Simulation summary

At the r2SCAN+rVV10 level, hexafluorobutadiene adsorbed on bare Rh(111) (molecularly adsorbed at 1.01 per nm²) shows a minimum C-Rh distance between adsorbate C and surface Rh of 2.02 Å, a largest Δr(C–C) upon adsorption of 0.179 Å and a largest C-F bond length change upon adsorption of 0.100 Å.